Computed values

When interstitial H paired with Zn substituting for Cu in cubic Cu (Fm-3m) (108-site supercell, pair separation 3.99 Å, 1 common host neighbor, H coordinated by 6 Cu) is calculated with r²SCAN, the V_rel(pair) − ΣV_rel(isolated defects) is -0.1 Å3, the max. displacement of a matrix atom is 0.04 Å, the net Bader charge of zinc is 0.28 e, the minimum Zn-Cu distance is 2.52 Å, the off-center displacement of Zn is 0.01 Å and the net Bader charge of hydrogen is -0.28 e.
When one F atom on free-standing graphene with a divacancy whose 4 rim atoms each carry one H (where it lands) is calculated with RPBE-D3(0) on r2SCAN+rVV10 geometries, the total magnetic moment is 1 Bohr magnetons.
We ran LAK on r2SCAN geometries on rutile GeO2 (P42/mnm) with Ta/(Ta+Ge) = 4.17% (1.5×10²¹ cm⁻³) (periodic neutral impurities, r2SCAN lattice of the undoped host, spin-orbit coupling neglected) (remark: not checked against measurements) and found that its centroid of the lowest minority-spin Ta d-derived conduction-band level above the VBM is 5.21 eV, its minimum energy of the lowest spin-minority Ta d level in the CB, measured from the valence band maximum is 4.90 eV, its upper band edge of the lowest minority-channel Ta d state in the conduction band relative to the VBM is 5.36 eV, its occupation of the lowest minority-spin Ta d level in the conduction band is 0.0 % and its Ta weight of the lowest minority-spin Ta d level in the conduction band is 53 %.
When Ar_Pt at the 60° 1/2⟨110⟩ dislocation in cubic Pt (Fm-3m) (Burgers vector b = 1/2⟨110⟩, ξ = ⟨110⟩, glide on (111), linear defect density of 1 per 8.3 Å) is calculated with GGA-PBEsol, the d_NN(Ar) in the bulk is 2.78 Å and the Löwdin atomic charge on Ar (bulk) is 0.24 e.
We ran ωB97X-D3(BJ) on the gas-phase formation of HfH2F2 and SiH3F from HfHF3 and SiH4 via ligand exchange and found that its ΔS_r(T = 298 K, P = 1 bar) is 14.8 J/(mol K) and its zero-point vibrational energy contribution to the heat of reaction is 0.1 kJ mol⁻¹.
When the gas-phase dissociative ionization e⁻ + LaCl3(SMe2) → LaCl3 + Me2S⁺ + 2 e⁻ is calculated with CCSD(T)//ωB97X-D3(BJ) (remark: not checked against measurements), the thermochemical threshold E_th(0 K) is 9.73 eV.
When NH2 adsorbed on Si-terminated TaSi2(10-12) precovered with 7.9 N per nm² (1.53 nm² cell) is calculated with r2SCAN+rVV10//rev-vdW-DF2 (remark: the same calculation in rev-vdW-DF2 missed its lab check on clean surfaces; the surface itself rearranges; the search may have missed a lower arrangement of the layer; may include a further rebuilding of the surface), the formation energy referenced to gas-phase NH3 and H2 is -1.60 eV and the change in E_ads with respect to the pristine surface (positive = less strongly bound) is -0.24 eV.
We ran r2SCAN on r2SCAN+rVV10 geometries on a surface Si atom (bonded to 3 Si, and to Zr of the adsorbate; 1.1 Å below the adsorbate-free surface's top heavy atom) beside reacted ZrCl4 (split into Cl3Zr (on Si) and Cl (on Si)) on clean Si(111) 2×2, adatom/rest-atom reconstructed (adsorbed at a surface density of 0.65 × 10¹⁴ per cm²) (remark: the real surface's full reconstruction is left out; other products may be lower) and found that its initial-state Bader charge of Si (no core hole) is -0.20 e and its Bader charge on Si in the core-hole state, including the charge of the hole is -1.25 e.
We ran r2SCAN ΔSCF on r2SCAN+rVV10 geometries on an N atom (in a molecule with no bond to the surface; bonded to 2 H and C; accepting an H bond from O) of intact adsorbed (3-aminopropyl)triethoxysilane on hydroxylated α-Al2O3(0001), with 15.3 bridging OH per nm² (coverage 0.73 per nm²) (remark: not checked against measurements) and found that its core-level N 1s binding-energy shift (relative to N bonded to 2 H and C in gaseous APTES) is -0.70 eV, its initial-state part of the N 1s shift (relative to N bonded to 2 H and C in gaseous APTES) is 0.37 eV and its final-state (screening) part of the N 1s shift (relative to N bonded to 2 H and C in gaseous APTES) is -1.07 eV.
When an O atom (bonded to 3 In and 1 Ga; 3.24 Å from the defect) at an O vacancy holding one H (charge +1; as H on metal; the missing O was bonded to 4 In; nearest metals In at 2.1 Å, In at 2.2 Å, In at 2.6 Å, In at 2.6 Å and In at 3.7 Å) in a-InGaZnO (In:Ga:Zn = 3:1:1) is calculated with LAK on r2SCAN geometries (remark: such values missed their lab check; a learned potential made the glass; the sign means little, as η is near 1), the electric quadrupole coupling constant C_Q of the O-17 nucleus is -1.71 MHz.
When H interstitial in amorphous In-Ti-O (In:Ti = 5:1) (q = +1, O–H group with O–Ti = 2.11 Å, O–In = 2.22, 2.32 Å, H···O = 1.58 Å to the next O) is calculated with r²SCAN (remark: a learned potential made the glass; this method's wavenumbers just missed their lab check), the O-H stretching frequency in the harmonic approximation is 3012 cm^-1, the d_O-H is 0.999 Å and the q_Bader(H) is 0.61 e.
We ran r2SCAN on r2SCAN+rVV10 geometries on the reaction Si-O + HBr → Si-Br + H-O of one molecule with one Si-O bond in amorphous SiOₓ with x = 1.75 (modelled as Si40O70) (at one 1.63 Å bond picked for a low transition state, with the attacked Si bonded to 3 O and 1 Si, and the leaving O to 2 Si at an angle of 129° to the bond) (remark: barely checked against measurements; the glass is a bond-switching model; probably about 0.2 eV too low, to judge by coupled cluster on molecules; the highest of 2 saddles) and found that its energy of the transition state with respect to the separated reactants (free molecule and glass) is 0.89 eV and its reaction barrier measured from the molecule's most stable state beside the bond is 1.00 eV.